Calculated properties

Calculations on Co3Ni2Si10 (Immm) with optB88-vdW yield a density of states N(E) averaged over approximately E_F ± 0.4 eV of 0.227 states/eV per atom.
Calculations on Zr5SiSb3 (P63/mcm) with r2SCAN+rVV10 yield a density of states N(E) averaged over approximately E_F ± 0.4 eV of 0.431 states/eV per atom.
Calculations on a lithium-on-magnesium substitution (Li_Mg) in B2 MgSc (1/16 substitution) with r²SCAN yield a density of states N(E) averaged over approximately E_F ± 0.4 eV of 1.028 states/eV per atom.
Calculations on MgAlB4 (Immm) with LDA yield a density of states N(E) averaged over approximately E_F ± 0.4 eV of 0.141 states/eV per atom.